Calculated properties

CuCoSnS₄ (Imma, orthorhombic) | AM05 (remark: doubtful: it includes the strain energy of another functional's geometry) | ΔH_f -0.37 eV/atom
Mg4Ir4Ga2SiGe (I4mm) | DFT-PBEsol | ΔH_f -0.48 eV/atom
Ga2Al4P3As3 (Cm) | MACE-MPA-0 (machine-learned potential) | ΔH_f -0.50 eV/atom
Hf₂TiVO₈ (Pmmn, orthorhombic) | DFT-r2SCAN | ΔH_f -3.40 eV/atom
NbPtSe₂Te₂ (P3̄m1, trigonal) | DFT (LDA) | ΔH_f -0.43 eV/atom
SnGe6Si (Amm2) | DFT-r2SCAN | ΔH_f 0.05 eV/atom
VSiSe (P4/nmm, tetragonal) | PET-MAD-S 1.6 (machine-learned potential) (remark: doubtful: it includes the strain energy of another functional's geometry) | ΔH_f -0.54 eV/atom
MoSn2SSe5 (P3m1) | SCAN (remark: doubtful: it includes the strain energy of another functional's geometry) | ΔH_f -0.31 eV/atom